Calculated properties

HSE06-D3(BJ)//r2SCAN+rVV10 gives a neutral S atom on Si's site in clean (111) surface of silicon in its 2×2 adatom reconstruction (lateral cell area of 1.54 nm²) (remark: r2SCAN+rVV10 missed its lab check; includes a rearrangement of the surface; its electronic state is in doubt) an E<sub>seg</sub>, 6th atomic layer → surface-layer site below an adatom, negative if favorable of -1.72 eV, an energy of segregation from the sixth to the first (top) atomic layer at a threefold site, negative when favourable of -2.15 eV, an E<sub>seg</sub> (layer 6 → layer 2), negative if favorable of -1.14 eV and an E<sub>seg</sub>(6→3), negative = favourable of -0.80 eV.